Computed values

r²SCAN gives an O atom (bonded to 1 In, 1 Ga and 2 Zn; 3.21 Å from the defect) at an O vacancy (charge 0; the missing O was bonded to 2 In, 1 Ga and 1 Zn; nearest metals In at 2.3 Å, In at 2.4 Å, Zn at 2.5 Å, Ga at 3.0 Å and Zn at 3.2 Å) in amorphous In-Ga-Zn oxide (In:Ga:Zn = 2:1:3) (remark: not checked against measurements; a learned potential made the glass; with the core hole its sign may differ) an initial-state O 1s core-level shift (CLS) from the mean O binding energy in the defect-free film of 0.46 eV and a change in the atom's initial-state O 1s binding energy on introducing the defect of 0.22 eV.